Computed values

We ran r²SCAN on tetragonal Ag2Mg4Sr (No. 136) and found that its bulk elastic modulus is 44 GPa.
We ran r²SCAN on tetragonal Fe2Sb (No. 129) and found that its bulk elastic modulus is 93 GPa.
When La3Rh (Pnma) is calculated with r²SCAN, the bulk elastic modulus is 35 GPa.
We ran r²SCAN on triclinic Ca3K2Si3O10 (No. 2) and found that its bulk elastic modulus is 61 GPa.
When orthorhombic Al3Pd2Ba (No. 63) is calculated with r²SCAN, the bulk elastic modulus is 88 GPa.
When MgCr5S8 (I-4m2) is calculated with r²SCAN, the bulk elastic modulus is 86 GPa.
When SrCaCo(PO4)2 (P-1) is calculated with r2SCAN+U, the bulk elastic modulus is 84 GPa.
We ran r2SCAN+U on trigonal MnMg2O3 (No. 164) and found that its bulk elastic modulus is 164 GPa.
When rhombohedral Rh4B3 (No. 166) is calculated with r²SCAN, the bulk elastic modulus is 269 GPa.
We ran r²SCAN on cubic Sr6Li23 (No. 225) and found that its bulk elastic modulus is 13 GPa.
We ran r²SCAN on hexagonal In3AuYb3Ge2 (No. 189) and found that its bulk elastic modulus is 66 GPa.
We ran r²SCAN on orthorhombic RhZr3 (No. 63) and found that its bulk elastic modulus is 110 GPa.
We ran r²SCAN on orthorhombic RhNiMg (No. 74) and found that its bulk elastic modulus is 154 GPa.
We ran r²SCAN on tetragonal In5NiLa (No. 123) and found that its bulk elastic modulus is 66 GPa.
When triclinic Ti4CaO8 (No. 2) is calculated with r2SCAN+U, the bulk elastic modulus is 90 GPa.
When tetragonal Zn3NiSc4 (No. 123) is calculated with r²SCAN, the bulk elastic modulus is 90 GPa.